Simulation summary

Crystal; System; Functional; Smallest distance between an nitrogen atom and any ruthenium atom [Å]; net atomic charge of the N solute from Bader analysis [e]; Normal expansion relative to the clean grain boundary [Å]
N-decorated Σ7 (21-30)[0001] STGB of HCP Ru; interstitial solute, areal density 1.64 nm⁻²; DFT-r2SCAN; 1.94; -1.04; 0.06